First-principles data

DFT-HSE06 predicts that Ga₄Pt₃Ba in P4/mmm has an enthalpy of formation of -0.80 eV per atom.

MS0 predicts that MgCd₅S₄Te₂ in P3m1 has an enthalpy of formation of -0.70 eV per atom.

DFT-r2SCAN predicts that Zn₃CaSe₄ in Pm has an enthalpy of formation of -1.07 eV per atom.

DFT-r2SCAN predicts that AlLiSe₂ in R-3m has an enthalpy of formation of -1.18 eV per atom.

SevenNet-0 (machine-learned potential) gives LiTeF6 in Fm-3m an enthalpy of formation of -2.23 eV per atom.

PET-OMat-S (machine-learned potential) gives chalcopyrite BeGeAs₂ an enthalpy of formation of -0.18 eV per atom.

WC predicts that Ba₄SbTe₂I in I4/mmm (remark: doubtful: it includes the strain energy of another functional's geometry) has an enthalpy of formation of -1.64 eV per atom.

DFT (LDA) gives Ga₄CdMgO₈ in F-43m (remark: doubtful: it includes the strain energy of another functional's geometry) an enthalpy of formation of -2.12 eV per atom.

DFT-HSE06 predicts that Ti3Mo in Amm2 (remark: doubtful: it includes the strain energy of another functional's geometry) has an enthalpy of formation of 0.02 eV per atom.

DFT-r2SCAN gives Ta4P4TeSe3 in C2 an enthalpy of formation of -0.67 eV per atom.

DFT-r2SCAN predicts that AlIn₃P₃As in Pmm2 has an enthalpy of formation of -0.45 eV per atom.

DFT-HSE06 predicts that AgIn2NiBiSb in C2 has an enthalpy of formation of 0.05 eV per atom.

MS0 gives ZrGeSiN₄ in Imma (remark: doubtful: it includes the strain energy of another functional's geometry) an enthalpy of formation of -0.60 eV per atom.

DFT-r2SCAN predicts that PbGeTe₄ in I422 has an enthalpy of formation of -0.02 eV per atom.

r2SCAN+SOC predicts that Cu₂Ir₂W₃Mo in C222 has an enthalpy of formation of 0.13 eV per atom.

rev-vdW-DF2 predicts that AgC₂N₃ in Cmcm has an enthalpy of formation of 0.36 eV per atom.